DFT results

[LDA] WTe3 in Cmcm: density of states within about 0.2 eV of the Fermi energy = 0.403 states/eV per atom
[r2SCAN] CdTa2Mo in P4/mmm, on the lattice of CdZr2Mo: density of states within about 0.2 eV of the Fermi energy = 0.442 states/eV per atom
[r2SCAN] PtNi2Pb4 in R-3m: density of states within about 0.2 eV of the Fermi energy = 0.451 states/eV per atom
[HSE06] La3CdO in Pm-3m, on the lattice of La3ZnO: density of states within about 0.2 eV of the Fermi energy = 0.453 states/eV per atom
[r2SCAN+rVV10] TiPtTe4 in P2/m: density of states within about 0.2 eV of the Fermi energy = 0.516 states/eV per atom
[WC] ScHfGa in P4/nmm: density of states within about 0.2 eV of the Fermi energy = 0.828 states/eV per atom
[rSCAN] Ta5CN4 in R-3m, at 6 GPa: density of states within about 0.2 eV of the Fermi energy = 0.339 states/eV per atom
[WC] PuGa2 in P6/mmm: density of states within about 0.2 eV of the Fermi energy = 1.929 states/eV per atom, average vF = 1.499 10⁵ m/s, spin polarization near the Fermi level = 68.47 %, maximum site-projected spin moment = 4.969 μB
[HSE06] Y3SiN in Pm-3m, on the lattice of Y3GeN: density of states within about 0.2 eV of the Fermi energy = 0.445 states/eV per atom
[BLYP] Au2InBi2 in P6_3/mmc, at 8 GPa: density of states within about 0.2 eV of the Fermi energy = 0.331 states/eV per atom
[r2SCAN] Ti2HfMoC4 in C2/m, +1.5% biaxial strain in the (001) plane, other dimensions held: density of states within about 0.2 eV of the Fermi energy = 0.329 states/eV per atom, strain energy Es = 10.00 meV atom⁻¹, ⟨σ∥⟩ (tension positive) = 9.605 GPa
[MS1] Si2C3 in Imma (remark: doubtful: the k-mesh, or the interpolation on it, may be too coarse): density of states within about 0.2 eV of the Fermi energy = 0.189 states/eV per atom
[PBEsol] L12 TiIr3: density of states within about 0.2 eV of the Fermi energy = 0.683 states/eV per atom, average vF = 4.879 10⁵ m/s
[PBEsol+SOC] YCo2Al2 in I4/mmm: density of states within about 0.2 eV of the Fermi energy = 0.867 states/eV per atom
[MVS] SrTiSb2 in R-3m: density of states within about 0.2 eV of the Fermi energy = 0.302 states/eV per atom, average vF = 4.073 10⁵ m/s
[r2SCAN] MnFeCoNi in R3m, +4.5% biaxial strain in the (0001) plane: density of states within about 0.2 eV of the Fermi energy = 0.721 states/eV per atom, average vF = 3.120 10⁵ m/s, spin polarization near the Fermi level = -54.98 %, maximum site-projected spin moment = 3.311 μB